First-principles data

Q: What does transition-state theory on r2SCAN+rVV10 (no better than guessing on published processes) give for the initial uptake of Hf(NO3)4 with no inhibitor on clean cobalt (0001) versus OH-terminated amorphous SiO₂ (4.1 OH/nm²) (P_prec = 10 Pa) (remark: this method missed its lab check on sticking probabilities; first steps on ideal surfaces, not a film's selectivity; one patch of a glass that a learned potential made; the slab has a lower form; this approach missed its lab check on selectivity; uptake on Co(0001) may be too high)?
A: The log10 of the uptake rate on Co(0001) over that on SiO2 (250 °C) is 2.6 and the log10 of the uptake rate on Co(0001) over that on SiO2 (350 °C) is 3.2.